Calculated properties

tetragonal Ni6SiS2 (100) surface in I4mm, 3.5 Å slab by SG4 → WF 4.64 eV
orthorhombic TaNb5Mo6 (001) surface in Immm, 20.3 Å slab by DFT-r2SCAN → WF 4.50 eV
rhombohedral ordered InP0.8As0.2 (11-20) surface in R-3m, 7.7 Å slab by DFT-HSE06 → WF 4.88 eV
tetragonal ordered LaGa0.8Al0.2 (101) surface in P4/mmm, 14.6 Å slab by HISS → WF 3.25 eV
tetragonal ScFe4P2 (001) surface in P42/mnm, 3.5 Å slab by DFT-HSE06 → WF 3.80 eV
orthorhombic Y6PtZn5 (010) surface in Cmmm, 14.9 Å slab by DFT-HSE06 → WF 3.56 eV
orthorhombic Sc3Cu (010) surface in Immm, 9.5 Å slab by r2SCAN+D3(BJ) → WF 3.39 eV
orthorhombic Y2Ni2Ga (010) surface in Immm, 5.3 Å slab by r2SCAN+rVV10 → WF 3.80 eV
tetragonal Y4Ge2N (001) surface in I4/mmm, 7.5 Å slab by DFT-r2SCAN → WF 2.66 eV
RuB in Immm, (100) surface, 8.7 Å film by DFT-PBEsol → WF 4.88 eV
rhombohedral MoPd3 (11-20) surface in R-3m, 5.5 Å slab by DFT-r2SCAN → WF 4.64 eV
cubic Ti2Rh6B (111) surface in Fm-3m, 13.5 Å slab by HISS → WF 5.12 eV